Computed values

Crystal & Symmetry & Case & Functional & Remark & Result \\
\hline
hydroxylated SnO2(110) surface of rutile carrying 4.7 terminal plus 4.7 bridging OH per nm² & - & surface O atom (bonded to H and Sn, and to Al of the adsorbate; donating an H bond to O; 0.1 Å above the adsorbate-free surface's top heavy atom) beside the adsorbed product of the step O-H* + AlMe3 → O-AlMe2* + CH4, coverage 0.78 per nm² & HSE06 ΔSCF on r²SCAN+rVV10 geometries & its lab check passed, but had no case like this; the product may have lower forms & O 1s binding energy (referenced to the vacuum level of the adsorbate-free surface, calibrated to one measured line) 537.50 eV; ΔBE(O 1s) vs. the substrate peak 1.47 eV \\
amorphous InGaZnO4 with 6.9 OH groups/nm² & - & C atom (bonded to 3 F and C; one of 2 alike) of intact adsorbed hexafluoroacetylacetone (enol), coverage 0.86 per nm² & PBEsol ΔSCF on r²SCAN+rVV10 geometries & not checked against measurements; one small patch, and a learned potential made the glass; the surface is metastable, as it has a lower form; at best metastable, as a reacted form is lower; a bond of the surface opens & ΔBE(C 1s) relative to the C bonded to 3 F and C in gaseous hfacH, average of 2 such atoms -1.72 eV \\
zinc-blende GaSb & F-43m & Zn on Ga's site next to a vacancy of Sb, in its lowest form at each charge & HSE06 & a charge isn't stable at this strain; not checked against measurements & change in defect formation energy at -1.5% volumetric strain under hydrostatic deformation, charge state +2, Fermi level at the VBM 137 meV; formation energy relative to the unstrained crystal at -2% biaxial strain in the (001) plane, most stable orientation, defect charge +2, Fermi energy at the valence band edge 333 meV; formation enthalpy change of the defect in charge state +2 with uniaxial loading along [110] to -1% strain, preferred orientation, Fermi energy at the valence-band edge 159 meV \\
Si(111), with one H on each top Si atom, then modified (H replaced by I: 2.6 per nm²) & - & recoil ejection of I from the surface, kick along the outward normal to the I atom, which has 1 I-Si bond to the surface and is outermost, 1.15 nm² cell at 0 K, one trajectory after a recoil of 4.287 eV & r²SCAN molecular dynamics & - & max. I restoring force 2.05 eV/Å; vertical distance risen by I at the point of strongest force 0.85 Å; θ_exit (from the surface normal, as the I comes clear) 0 degrees; E_kin,∥(I) on clearing the surface 0.00 eV; E_k(slab) when the I gets clear of the surface 0.56 eV; maximum slab-atom displacement d_max as the I clears the surface 0.26 Å \\
the aqueous cleavage of the Si-O bond of Si(OH)2-O in the ring Si(OH)2O(SiH2O)4 (a cluster model of SiO2) by HF2⁻ & - & 3 further explicit waters, etchant at 1 mol/L, associative path & ωB97M-V/SMD//B3LYP-D4 & this method missed its lab check & Gibbs free energy of the intermediate (adduct) relative to the separated reactants at 25 °C 15.6 kJ/mol \\
reaction MoCp2Cl2* → Mo(cyclo[CCHCHCHCH])CpCl2* + H* on Mo(110) precovered with 11.4 O per nm² & - & 1.75 nm² cell & RPBE//rev-vdW-DF2 & the layer has a lower arrangement that the search missed; the layer rearranges into a higher form than its reference, and a lower one may exist; it binds differently on the clean surface & transition-state energy relative to that on the clean surface, both referenced to the gas phase 1.37 eV \\
amorphous In-Ga oxide (In:Ga = 1:2) & - & O atom (bonded to 2 In and 1 Ga; 3.38 Å from the defect) at interstitial H (charge +1; as a hydroxyl; nearest metals Ga at 2.5 Å, In at 2.6 Å, Ga at 2.6 Å, In at 2.7 Å and In at 2.9 Å) & LAK on r²SCAN geometries & such values missed their lab check; a learned potential made the glass & nuclear quadrupole coupling constant C_Q of ¹⁷O 4.04 MHz \\
amorphous In-Ga-Zn-O (In:Ga:Zn = 2:1:3) & - & O atom (bonded to 1 In and 3 Zn; 2.72 Å from the defect) at interstitial H (charge -1; as H on metal; nearest metals Zn at 1.5 Å, Zn at 1.8 Å, Zn at 1.9 Å, Zn at 2.9 Å and Zn at 3.4 Å) & r2SCAN & not checked against measurements; a learned potential made the glass; usually not the lowest form at this charge; includes a lasting rearrangement of the glass; without the cell's charged background, about 0.2 eV higher per unit of positive charge; with the core hole its sign may differ & initial-state ΔBE(O 1s) vs. the O mean in the defect-free film 0.51 eV; ΔE_B(O 1s, initial state) with respect to the same site in the defect-free cell 0.01 eV \\
wurtzite AlN & P6_3mc, No. 186 & complex of an Y dopant on an Al site and a N monovacancy (Y_Al–V_N), charge +2, spin 1/2, about Cs symmetry, nucleus: Al with 4 N at 1.86 to 1.91 Å, 2.92 Å from the atom with the most spin, mean of 2 alike & PBEsol on HSE06 geometries & - & aluminum-27 nuclear quadrupole coupling eQV_zz/h -3.74 MHz; local spin population from Voronoi analysis 0.004 electrons \\
gas-phase EI fragmentation WOCl4(OH2) + e⁻ → [WOCl3(OH2)]⁺ + Cl + 2e⁻ & - & - & CCSD(T)//ωB97X-D3(BJ) & not checked against measurements; some of this molecule's thresholds have a large triples correction & 0 K thermochemical limit for the reaction 10.53 eV \\
bond-breaking step AlCl3* → AlCl2* + chlorine adatom on iridium (111) with a preadsorbed AlCl density of 4.8 nm⁻² & - & 1.03 nm² cell & r²SCAN+rVV10//rev-vdW-DF2 & this method puts whole depositions too far uphill; an adsorbed state may be short-lived & ΔE_r (each adsorbed species calculated separately) 0.06 eV \\
m-ZrO2 & - & complex of an Al dopant on a Zr site and a Hf dopant on a Zr site (Al_Zr–Hf_Zr), charge 0, spin 1/2, about C1 symmetry, nucleus: O with 3 Zr at 2.03 to 2.18 Å, 2.97 Å from the atom with the most spin & HSE06 & a lower, rearranged state exists & smallest-magnitude principal value of the ¹⁷O hyperfine tensor 0.16 MHz; intermediate-magnitude principal value of the ¹⁷O hyperfine tensor 0.42 MHz; largest-magnitude principal value of the ¹⁷O hyperfine tensor -10.4 MHz; A_iso^core(¹⁷O) 2.87 MHz \\
zinc blende AlN co-doped with 25% Zn and 8.33% Mo on the cation sites & - & stress-free, one quasi-random Al32Zn12Mo4N48 cell & LDA & not checked against measurements; an electronic state is unsure; a structure has almost no gap, so the k-mesh may be too coarse & total energy difference with respect to the wurtzite phase -29.1 meV per formula unit \\
Rh growth on Rh(211) by thermal ALD with (1,3-cyclohexadiene)(ethylcyclopentadienyl)rhodium followed by N2H4 & - & doses: 10 Pa for 2 s then 100 Pa for 10 s, with 5 s purges, chd: 1,3-cyclohexadiene & a mean-field microkinetic model on r²SCAN+rVV10//rev-vdW-DF2 (worse than guessing on published processes) & this model missed its lab check; every site acts as a step edge in the model; the precursor already loosens a ligand as it lands; the model has no sink for the precursor's carbon, so any that stays limits growth; the slab's lower magnetic state isn't used; no growth of Rh; that may be false, as this functional puts deposition too far uphill & net Rh atom uptake per ALD cycle at 300 °C 0.00 atoms/nm² \\
β-Si3N4(0001) with 6.0 NH2 and 6.0 NH per nm² & - & band of the symmetric N-H stretch of weakly hydrogen-bonded NH2 bonded to Si (one mode per cell) at the reacting site before the step N-HfCl(NH2)2* + NH3 → N-Hf(NH2)3* + HCl (earlier: HfCl4 binds at N-H and loses Cl as HCl, then NH3 replaces the grafted group's Cl with NH2, releasing HCl (twice)), 1.5 nm² cell & PBEsol & not checked against measurements; rough, from few k-points & IR intensity per cell summed over both in-plane directions 160 km/mol \\
amorphous In-Ga-Zn-O (In:Ga:Zn = 2:1:2) & - & Ga atom (neighbours O at 1.84, 1.90, 1.93 and 1.98 Å; H at 1.89 Å; nearest metal Zn at 2.89 Å; 1.89 Å from the defect) at an O vacancy holding one H (charge 0; as H on metal; the missing O was bonded to 2 In and 1 Ga; nearest metals Ga at 1.6 Å, In at 1.7 Å, Ga at 3.3 Å, In at 3.4 Å and Zn at 3.5 Å) & r2SCAN & not checked against measurements; a learned potential made the glass; it may ionize in a larger cell; this method's Ga and In couplings were 30 to 70% too small in two measured radicals; the isotropic part lacks core polarization; this form is never the stable one in HSE06 & Ga-69 isotropic HFCC 43.5 MHz; ⁶⁹Ga hyperfine tensor eigenvalue closest to zero 37.1 MHz; ⁶⁹Ga hyperfine tensor eigenvalue of second-largest magnitude 38.4 MHz; principal ⁶⁹Ga hyperfine coupling constant of largest magnitude 54.9 MHz \\
Pca21 Hf0.5Zr0.5O2 with Se replacing 3.12% of the anions & - & stress-free, one quasi-random Hf16Zr16O62Se2 cell & r²SCAN+rVV10 & - & mean bond distance of Se to its bonded neighbours 2.607 Å \\
zinc-blende BN & - & complex of a C dopant on a B site and a Mg dopant on a B site (C_B–Mg_B), in its lowest form at each charge & r2SCAN & not checked against measurements & V_rel (q = -2, E_F = VBM) 14.2 Å³; ΔV_rel (q = -2, E_F = E_C) 13.1 Å³; lowest (most negative or least positive) strain derivative of the formation energy among defect orientations, (001) biaxial tension, charge state -2, Fermi level at the valence band maximum -592 meV/%; maximum dE_f/dε over defect orientations for biaxial tensile strain in the (001) plane, q = -2, E_F at the VBM -501 meV/%; dE_f/dε for uniaxial stress ∥ [110] (ε > 0 in tension, q = -2, E_F = E_VBM, min. over orientations) -367 meV/%; strain coefficient of the formation energy (tension positive) for uniaxial loading along [110] with free lateral relaxation, most positive over orientations, charge -2, Fermi level at E_V -155 meV/% \\
diamond (C) & - & substitutional Pt atom (Pt_C), net spin 1 μB at charge +1 and 0 μB at charge 0 & HISS & the spin is unsure; this method missed its lab check & (0/+) charge transition level above the VBM 2.73 eV; (0/+) charge transition level below the CBM 3.29 eV \\
HfSiO4 & I4_1/amd, No. 141 & complex of a N dopant on an O site and a P dopant on a Si site (N_O–P_Si), charge +1, spin 1/2, about Cs symmetry & PBEsol on HSE06 geometries & - & total net spin on hafnium atoms -0.01 electrons; total net spin on nitrogen atoms 0.73 electrons; total net spin on oxygen atoms 0.27 electrons; total net spin on phosphorus atoms 0.01 electrons; total net spin on silicon atoms 0.00 electrons \\
tungstenite (WS2) & P6_3/mmc, No. 194 & complex of a Cl dopant on a S site and a H interstitial (Cl_S–H_i), 2H polytype, at the measured lattice, charge 0, Cs symmetry & r2SCAN & - & H–W bond length at the defect 1.617 Å; net integrated spin magnetization 0 μ_B \\
amorphous In-Zn-O with In:Zn = 5:1 & - & O atom (bonded to 2 In and 1 Zn; 3.99 Å from the defect) at an O vacancy (charge 0; the missing O was bonded to 3 In; nearest metals In at 1.6 Å, In at 1.7 Å, In at 2.0 Å and In at 3.8 Å) & r2SCAN & such values missed their lab check; a learned potential made the glass & nuclear quadrupole coupling constant C_Q of ¹⁷O 4.81 MHz; η_Q 0.42 \\
hydroxylated m-HfO2(-111) termination (per nm²: 2.3 terminal OH, 2.3 μ-OH, 2.3 H2O) & - & C atom (in C8H24N4Ta; bonded to 3 H and N; one of 8 alike) of the adsorbed product of the step O-H* + Ta(NMe2)5 → O-Ta(NMe2)4* + HNMe2, coverage 0.76 per nm² & PBEsol ΔSCF on r²SCAN+rVV10 geometries & not checked against measurements; the product may have lower forms & ΔBE(C 1s) referenced to C with 3 H neighbors and one N neighbor in gaseous Ta(NMe2)5 -0.68 eV \\
CHNH2* → CHNH* + H* step on the (101) face of Al/Cu-terminated θ-CuAl2 & - & - & rev-vdW-DF2 & not checked against measurements & ΔE_r (each adsorbed species calculated separately) -0.18 eV \\
amorphous In-Ga-O with In:Ga = 1:5 & - & O atom (bonded to 3 Ga; 3.14 Å from the defect) at an O vacancy holding one H (charge -1; as H on metal; the missing O was bonded to 1 In and 2 Ga; nearest metals Ga at 1.7 Å, In at 1.9 Å, Ga at 2.1 Å, Ga at 3.1 Å and Ga at 3.6 Å) & r2SCAN & such values missed their lab check; a learned potential made the glass; metals trap two of the electrons, and in HSE06 such forms are almost never as stable as charge +1 & nuclear quadrupole coupling constant C_Q of ¹⁷O 5.43 MHz; η_Q 0.22 \\
[Sn(C6H4O2)(OH)]− in water & - & distorted trigonal pyramidal, singlet, ligand bound by 2 phenolic O; ligand, in any protonation state: catecholate & B3LYP-D4/C-PCM with no outer waters & - & length of the O–H bond to the most positive H atom 0.970 Å; ZPE correction 257.3 kJ/mol; number of atoms coordinated to Sn 3 \\
O vacancy with added 2 F near the interface of SiO2 on relaxed Si0.5Ge0.5(001) & - & 0.0 Å into the amorphous SiO2 from interface 1 & r2SCAN & one site in one model; not checked against measurements & energy of reaction for passivation, with the atomic chemical potential fixed by F2 molecules and E_F at the centre of the Si0.5Ge0.5 band gap (negative if energy is released) -8.32 eV; passivation reaction energy (negative if exothermic) from 2 HF, releasing H2 (Fermi level at mid-gap of Si0.5Ge0.5) -2.69 eV \\
reactant complex of the gas-phase oxidative addition RhCp(CO) + HBr → RhHCpBr(CO) & - & singlet & PW6B95-D3(BJ)//ωB97X-D3(BJ) & not checked against measurements & enthalpy change from the free reactants at 298 K -72.8 kJ/mol \\
GaAs & F-43m, No. 216 & substitutional Sb on the As site at the Ga-core 30° Shockley partial, Burgers vector 1/6⟨112⟩, line along ⟨110⟩, glide plane (111), core structure: glide set, with its core atoms paired along the line, one defect per 16.0 Å of line & r2SCAN & this method missed its lab check in Si & dislocation binding energy for a Fermi level 0.18 eV above the valence band maximum, positive if attractive 0.25 eV; dislocation binding energy for a Fermi level 0.88 eV above the valence band maximum, positive if attractive 0.25 eV \\
zircon-type ZrSiO4 & - & complex of a N dopant on an O site and an O monovacancy (N_O–V_O), charge 0, spin 1/2, about Cs symmetry, nucleus: Zr with 6 O at 2.07 to 2.27 Å and 1 N at 2.12 Å, 3.06 Å from the atom with the most spin & PBEsol on HSE06 geometries & this charge is never the stable one; the isotropic part is numerically unsure by about 3 MHz; the isotropic part lacks core polarization & isotropic ⁹¹Zr HFCC 9.30 MHz \\
solid Sr(C5Me5)2(thf)2 & - & molecular crystal, space group C2/c, 4 formula units per primitive cell & rev-vdW-DF2 & this method missed its lab check on differences between like compounds & change in zero-point vibrational energy (ZPVE) upon sublimation -4.6 kJ/mol \\
β-Ga$_2$O$_3$ & - & Tc-on-Ga substitution, charge +3, spin 1/2, on the Ga site with 4 O at a mean 1.84 Å, about Cs symmetry, nucleus: Tc with 4 O at 1.73 to 1.76 Å, part of the defect and with the most spin & PBEsol on HSE06 geometries & - & local spin population from Voronoi analysis 0.624 electrons \\